| Crystal | Space group | Method | Result | measured |
|---|---|---|---|---|
| (N2H5)2(C6O4Cl2) | P21/c | r2SCAN+rVV10 shifted to the HSE06 gap | refractive index extrapolated to infinite wavelength 1.88; electronic part of the relative permittivity (ε_el) 3.54; refractive index at a wavelength of 589 nm 1.99; birefringence Δn at long wavelengths 0.441; double refraction for 589 nm light 0.635; absorption threshold for vertical transitions at α = 1 μm⁻¹ 2.51 eV | - |
| Y6IrI10 | P-1 | r2SCAN+rVV10 shifted to the HSE06 gap | refractive index extrapolated to infinite wavelength 2.69; electronic part of the relative permittivity (ε_el) 7.22; refractive index at a wavelength of 589 nm 2.52; birefringence Δn at long wavelengths 0.242; double refraction for 589 nm light 0.533; absorption threshold for vertical transitions at α = 1 μm⁻¹ 0.59 eV | - |
| tetragonal Ag₂ZnI₄ | I4̄2m, No. 121 | r2SCAN shifted to the HSE06 gap with spin–orbit coupling | refractive index extrapolated to infinite wavelength 2.12; electronic part of the relative permittivity (ε_el) 4.50; refractive index at a wavelength of 589 nm 2.22; birefringence Δn at long wavelengths 0.001; double refraction for 589 nm light 0.002; Abbe value 15 | - |
| CsCdCmSe3 | Cmcm | r2SCAN+rVV10 shifted to the HSE06 gap | refractive index extrapolated to infinite wavelength 2.34; electronic part of the relative permittivity (ε_el) 5.50; refractive index at a wavelength of 589 nm 2.50; birefringence Δn at long wavelengths 0.129; double refraction for 589 nm light 0.169; Abbe value 11 | - |
| RbPbTaS4 | P21/m | r2SCAN shifted to the HSE06 gap with spin–orbit coupling | refractive index extrapolated to infinite wavelength 2.38; electronic part of the relative permittivity (ε_el) 5.65; refractive index at a wavelength of 589 nm 2.56; birefringence Δn at long wavelengths 0.161; double refraction for 589 nm light 0.225; Abbe value 9.4 | - |
| triclinic C₁₅H₂₂O₃ | P1, No. 1 | r2SCAN+rVV10 shifted to the HSE06 gap | refractive index extrapolated to infinite wavelength 1.67; electronic part of the relative permittivity (ε_el) 2.78; refractive index at a wavelength of 589 nm 1.70; birefringence Δn at long wavelengths 0.190; double refraction for 589 nm light 0.215; Abbe value 31 | - |
| monoclinic C₆H₁₆N₆O₁₀Zn | C2/c, No. 15 | r2SCAN+rVV10 shifted to the HSE06 gap | refractive index extrapolated to infinite wavelength 1.59; electronic part of the relative permittivity (ε_el) 2.53; refractive index at a wavelength of 589 nm 1.61; birefringence Δn at long wavelengths 0.211; double refraction for 589 nm light 0.223; Abbe value 52 | - |
| trigonal K₃LiMo₂O₈ | P3̄m1, No. 164 | r2SCAN shifted to the HSE06 gap | refractive index extrapolated to infinite wavelength 1.81; electronic part of the relative permittivity (ε_el) 3.28; refractive index at a wavelength of 589 nm 1.85; birefringence Δn at long wavelengths 0.040; double refraction for 589 nm light 0.042; Abbe value 34 | - |
| Sr2ZnMoO6 | C2/m | r2SCAN shifted to the HSE06 gap | refractive index extrapolated to infinite wavelength 2.21; electronic part of the relative permittivity (ε_el) 4.87; refractive index at a wavelength of 589 nm 2.30; birefringence Δn at long wavelengths 0.012; double refraction for 589 nm light 0.013; Abbe value 17 | - |
| triclinic C₁₆H₂₄MgN₂O₈ | P1̄, No. 2 | r2SCAN+rVV10 shifted to the HSE06 gap | refractive index extrapolated to infinite wavelength 1.65; electronic part of the relative permittivity (ε_el) 2.73; refractive index at a wavelength of 589 nm 1.68; birefringence Δn at long wavelengths 0.261; double refraction for 589 nm light 0.286; Abbe value 31 | - |
| orthorhombic Na₃LiBr₄ | Cmmm, No. 65 | r2SCAN+rVV10 shifted to the HSE06 gap | refractive index extrapolated to infinite wavelength 1.72; electronic part of the relative permittivity (ε_el) 2.96; refractive index at a wavelength of 589 nm 1.75; birefringence Δn at long wavelengths 0.001; double refraction for 589 nm light 0.001; Abbe value 37 | - |
| orthorhombic RbAuSe | Cmcm, No. 63 | r2SCAN+rVV10 shifted to the HSE06 gap | refractive index extrapolated to infinite wavelength 2.22; electronic part of the relative permittivity (ε_el) 4.94; refractive index at a wavelength of 589 nm 2.35; birefringence Δn at long wavelengths 0.392; double refraction for 589 nm light 0.471; Abbe value 12 | - |
| monoclinic Rb₂SmTmS₄ | P2/m, No. 10 | r2SCAN+rVV10 shifted to the HSE06 gap | refractive index extrapolated to infinite wavelength 2.16; electronic part of the relative permittivity (ε_el) 4.65; refractive index at a wavelength of 589 nm 2.26; birefringence Δn at long wavelengths 0.092; double refraction for 589 nm light 0.117; Abbe value 15 | - |
| monoclinic K₃Ca₂IrO₆ | C2/m, No. 12 | r2SCAN shifted to the HSE06 gap | refractive index extrapolated to infinite wavelength 2.10; electronic part of the relative permittivity (ε_el) 4.40; refractive index at a wavelength of 589 nm 1.64; birefringence Δn at long wavelengths 0.267; double refraction for 589 nm light 1.127; absorption threshold for vertical transitions at α = 1 μm⁻¹ 1.75 eV | - |
| rhombohedral Ba₂CaSi₂O₆ | R3̄m, No. 166 | r2SCAN shifted to the HSE06 gap | refractive index extrapolated to infinite wavelength 1.78; electronic part of the relative permittivity (ε_el) 3.18; refractive index at a wavelength of 589 nm 1.81; birefringence Δn at long wavelengths 0.001; double refraction for 589 nm light 0.001; Abbe value 40 | - |
| monoclinic Fr₅ReO₆ | C2/m, No. 12 | r2SCAN shifted to the HSE06 gap | refractive index extrapolated to infinite wavelength 2.07; electronic part of the relative permittivity (ε_el) 4.27; refractive index at a wavelength of 589 nm 2.16; birefringence Δn at long wavelengths 0.044; double refraction for 589 nm light 0.057; Abbe value 14 | - |
| orthorhombic ThH₂Se | Pmmn, No. 59 | r2SCAN shifted to the HSE06 gap | refractive index extrapolated to infinite wavelength 2.94; electronic part of the relative permittivity (ε_el) 8.63; refractive index at a wavelength of 589 nm 3.19; birefringence Δn at long wavelengths 0.136; double refraction for 589 nm light 0.214; absorption threshold for vertical transitions at α = 1 μm⁻¹ 2.96 eV | - |
| monoclinic Mn₂FeI₆ | C2/m, No. 12 | r2SCAN+U+rVV10 shifted to the HSE06 gap | refractive index extrapolated to infinite wavelength 2.20; electronic part of the relative permittivity (ε_el) 4.83; refractive index at a wavelength of 589 nm 2.30; birefringence Δn at long wavelengths 0.085; double refraction for 589 nm light 0.113; Abbe value 16 | - |
| cubic Na₃SbSe₄ | - | r2SCAN+rVV10 shifted to the HSE06 gap | refractive index extrapolated to infinite wavelength 2.41; electronic part of the relative permittivity (ε_el) 5.81; refractive index at a wavelength of 589 nm 2.66; absorption threshold for vertical transitions at α = 1 μm⁻¹ 2.58 eV; computed absorption threshold measured from the band-gap energy 0.65 eV; absorption threshold for vertical transitions at α = 10 μm⁻¹ 2.94 eV | - |
| cubic Ni₃B₇O₁₃Cl boracite | - | r2SCAN+U shifted to the HSE06 gap | refractive index extrapolated to infinite wavelength 1.76; electronic part of the relative permittivity (ε_el) 3.11; refractive index at a wavelength of 589 nm 1.79; Abbe value 49; absorption threshold for vertical transitions at α = 1 μm⁻¹ 4.67 eV; computed absorption threshold measured from the band-gap energy 0.03 eV | - |
| Cs2AgGdBr6 | Fm-3m | r2SCAN+rVV10 shifted to the HSE06 gap | refractive index extrapolated to infinite wavelength 1.78; electronic part of the relative permittivity (ε_el) 3.17; refractive index at a wavelength of 589 nm 1.81; Abbe value 38; absorption threshold for vertical transitions at α = 1 μm⁻¹ 4.97 eV; computed absorption threshold measured from the band-gap energy 0.43 eV | - |
| monoclinic Cs₂FeGaS₄ | C2, No. 5 | r2SCAN+rVV10 shifted to the HSE06 gap | refractive index extrapolated to infinite wavelength 2.02; electronic part of the relative permittivity (ε_el) 4.10; refractive index at a wavelength of 589 nm 2.12; birefringence Δn at long wavelengths 0.179; double refraction for 589 nm light 0.232; Abbe value 12 | - |
| rhombohedral UI₂F | R3m, No. 160 | r2SCAN+rVV10 shifted to the HSE06 gap | refractive index extrapolated to infinite wavelength 2.14; electronic part of the relative permittivity (ε_el) 4.58; refractive index at a wavelength of 589 nm 2.37; birefringence Δn at long wavelengths 0.051; double refraction for 589 nm light 0.331; absorption threshold for vertical transitions at α = 1 μm⁻¹ 2.16 eV | - |
| trigonal SrCaCoF₆ | P3̄1c, No. 163 | r2SCAN+U shifted to the HSE06 gap | refractive index extrapolated to infinite wavelength 1.44; electronic part of the relative permittivity (ε_el) 2.08; refractive index at a wavelength of 589 nm 1.45; birefringence Δn at long wavelengths 0.019; double refraction for 589 nm light 0.020; Abbe value 88 | - |
| NaCa2ReO6 | P21/c | r2SCAN shifted to the HSE06 gap | refractive index extrapolated to infinite wavelength 2.14; electronic part of the relative permittivity (ε_el) 4.58; refractive index at a wavelength of 589 nm 2.24; birefringence Δn at long wavelengths 0.042; double refraction for 589 nm light 0.052; Abbe value 15 | - |
| orthorhombic TlThCl₅ | Immm, No. 71 | r2SCAN+rVV10 shifted to the HSE06 gap | refractive index extrapolated to infinite wavelength 1.70; electronic part of the relative permittivity (ε_el) 2.89; refractive index at a wavelength of 589 nm 1.73; birefringence Δn at long wavelengths 0.048; double refraction for 589 nm light 0.053; Abbe value 29 | - |
| tetragonal CsMgSb | P4/nmm, No. 129 | r2SCAN+rVV10 shifted to the HSE06 gap | refractive index extrapolated to infinite wavelength 2.70; electronic part of the relative permittivity (ε_el) 7.31; refractive index at a wavelength of 589 nm 3.21; birefringence Δn at long wavelengths 0.108; double refraction for 589 nm light 0.274; absorption threshold for vertical transitions at α = 1 μm⁻¹ 1.97 eV | - |
| C11H11N3O | P-1 | r2SCAN+rVV10 shifted to the HSE06 gap | refractive index extrapolated to infinite wavelength 1.76; electronic part of the relative permittivity (ε_el) 3.09; refractive index at a wavelength of 589 nm 1.80; birefringence Δn at long wavelengths 0.256; double refraction for 589 nm light 0.285; Abbe value 25 | - |
| monoclinic C₄H₁₀N₄O₂ | C2/c, No. 15 | r2SCAN+rVV10 shifted to the HSE06 gap | refractive index extrapolated to infinite wavelength 1.64; electronic part of the relative permittivity (ε_el) 2.70; refractive index at a wavelength of 589 nm 1.67; birefringence Δn at long wavelengths 0.276; double refraction for 589 nm light 0.303; Abbe value 36 | - |
| orthorhombic BaBi₂Se₄ | Cmcm, No. 63 | r2SCAN+rVV10 shifted to the HSE06 gap | refractive index extrapolated to infinite wavelength 3.51; electronic part of the relative permittivity (ε_el) 12.3; refractive index at a wavelength of 589 nm 4.51; birefringence Δn at long wavelengths 0.291; double refraction for 589 nm light 0.891; absorption threshold for vertical transitions at α = 1 μm⁻¹ 1.36 eV | - |
| tetragonal YOF | - | r2SCAN shifted to the HSE06 gap | refractive index extrapolated to infinite wavelength 1.76; electronic part of the relative permittivity (ε_el) 3.10; refractive index at a wavelength of 589 nm 1.78; birefringence Δn at long wavelengths 0.036; double refraction for 589 nm light 0.040; Abbe value 58 | refractive index 1.728 (tetragonal, at 589 nm, middle principal value) |
| tetragonal AgHg₂InS₄ | I4̄2m, No. 121 | r2SCAN+rVV10 shifted to the HSE06 gap | refractive index extrapolated to infinite wavelength 2.75; electronic part of the relative permittivity (ε_el) 7.58; refractive index at a wavelength of 589 nm 2.74; birefringence Δn at long wavelengths 0.020; double refraction for 589 nm light 0.067; absorption threshold for vertical transitions at α = 1 μm⁻¹ 0.94 eV | - |